When PdPtNi2Si4 (P1) (P1 order with 67% unlike pairs) is calculated with BEEF-vdW, the theoretical electronic band gap is 0.00 eV.
We ran TASK on AgCu2PTe4 (Aem2) and found that its theoretical electronic band gap is 0.00 eV.
We ran GGA-PBEsol on SnZn4S3Se2 (Imm2) and found that its theoretical electronic band gap is 0.69 eV.
When Al4Te3Se3 (Cm) is calculated with DSH, the theoretical electronic band gap is 3.35 eV.
When Ti4InP3 (P6_3/mmc) is calculated with AM05, the theoretical electronic band gap is 0.00 eV.
When NiAg2CuIn2 (P3m1) is calculated with HSE12s, the theoretical electronic band gap is 0.00 eV.
We ran r²SCAN+rVV10 on PtAuO2 (P2/m) and found that its theoretical electronic band gap is 0.00 eV.
We ran HSEsol on La3YAl2O9 (P3m1) and found that its theoretical electronic band gap is 3.65 eV.